First-principles data

Within DFT-r2SCAN, Mn4Sb3 (C2/m) is found to have a μ_0M_s of 0.31 T and a P(E_F) of -16 %.

Within r2SCAN+rVV10, monoclinic Tl2InPuBr8 (#10) is found to have a μ_0M_s of 0.14 T.

trigonal RbMo(SO4)2 (#147) was studied in r2SCAN+U, where its μ_0M_s equals 0.20 T.

Within DFT-r2SCAN, Ta2MnFeIr2Zn2 (P-4m2) is found to have a μ_0M_s of 0.15 T and a P(E_F) of 20 %.

monoclinic C12H20N2O2 (#15) was studied in r2SCAN+rVV10, where its μ_0M_s equals 0.083 T.

VMn2Co3 (Cmmm) was studied in DFT-r2SCAN, where its μ_0M_s equals 1.62 T and its P(E_F) equals 73 %.

monoclinic BaMnBr6 (#15) was studied in r2SCAN+U+rVV10, where its μ_0M_s equals 0.14 T.

tetragonal YbAgMo2O8 (#82) was studied in DFT-r2SCAN, where its μ_0M_s equals 0.077 T.